Simulation summary

Crystal & Space group & Case & Functional & Remark & Result \\
\hline
Ca₂NiPd₃ & R-3m, #166 & - & r2SCAN & - & occupation n_3d per Ni atom 9.0; band center ε_3d − E_F of occupied Ni states -1.26 eV; occupation n_4d per Pd atom 9.5; band center ε_4d − E_F of occupied Pd states -3.05 eV \\
Sc₂IrPt & Fm-3m, #225 & - & r2SCAN & - & DOS at E_F with SOC 0.54 per eV per atom; E_coh with spin-orbit coupling 6.05 eV per atom \\
NiCuZnAl & P4mm, #99 & - & r2SCAN & - & real part of the dielectric constant at a wavelength of 633 nm -5.2; optical dielectric constant (imaginary part, 633 nm) 7.7 \\
BaMg₂Zn & R3m, #160 & - & r2SCAN & - & width of the energy range where the principal components of Re ε differ in sign 0.00 eV; average interband dielectric loss factor ε″ over the 800–2500 nm band 36 \\
SrNi₄Sb₁₂ & Im-3, #204 & - & r2SCAN & - & interband contribution to ε_2 at 0.5 eV 80; interband contribution to ε_2 at 0.75 eV 44; interband contribution to ε_2 at 1 eV 30; interband contribution to ε_2 at 1.25 eV 34; interband contribution to ε_2 at 1.5 eV 31; interband contribution to ε_2 at 2 eV 25 \\
Ca6In2NF & Fm-3m & - & r2SCAN & - & bare conduction-electron plasma energy E_p 3.66 eV; lowest plasmon energy ħω_pl 1.25 eV; extent of the optically clear region above the plasmon energy 0.03 eV; solar absorptivity of the opaque material 60 %; light transmittance τ_v of a 10 nm layer 52 %; average interband dielectric loss factor ε″ over the 800–2500 nm band 1.2 \\
Cs₃NdPm₂Te₆ & C2/m, #12 & - & HSE06 & 4f levels left out & calculated smallest direct band-gap energy E_g,dir 2.43 eV; bandgap calculated with spin–orbit coupling (SOC) 1.58 eV; calculated direct band gap with SOC 2.30 eV \\
SrCaSe₂ & P4/nmm, #129 & - & r2SCAN+rVV10 & - & occupation n_4p per Se atom 5.5; DOS-weighted average of E − E_VBM over occupied Se 4p states -1.35 eV \\
LiZrNiAl & F-43m, #216 & - & r2SCAN & - & electron effective mass 1.10 m_0 \\
Pr₇Pt₃ & P6₃mc, #186 & - & r2SCAN & - & g(E_F) 1.04 per eV per atom \\
Zr₂RhGa & P2₁/m, #11 & - & r2SCAN & - & 400–700 nm absorption cross section per volume of a sphere in water in the small-particle limit 15 μm²/μm³; 700–1350 nm absorption cross section per volume of a sphere in water in the small-particle limit 5.1 μm²/μm³ \\
Sr3CaSi8 & R32 & - & r2SCAN & - & Sr-4d N(E_F) per eV per Sr atom 0.11; Ca-3d N(E_F) per eV per Ca atom 0.084; Si-3p N(E_F) per eV per Si atom 0.092 \\
AgZn₂AlTe₄ & I-42m, #121 & - & r2SCAN+rVV10 & - & bulk modulus B_0 51 GPa \\
KAl₃(SO₄)₂(OH)₆ & R-3m, #166 & - & r2SCAN & - & Bader volume averaged over K sites 16.9 Å^3; Bader volume averaged over Al sites 3.2 Å^3; Bader volume averaged over H sites 1.9 Å^3; Bader volume averaged over S sites 3.4 Å^3; Bader volume averaged over O sites 14.2 Å^3 \\
Ag₃Sn₄Te₈ & C2/m, #12 & 119Sn Mössbauer spectrum & r2SCAN+rVV10 & - & site-averaged isomer shift δ_IS (CaSnO₃ or SnO₂ reference) 2.64 mm/s \\
Ba₅AuP₂O & Cmc2₁, #36 & - & r2SCAN+rVV10 & - & bulk modulus B_0 34 GPa \\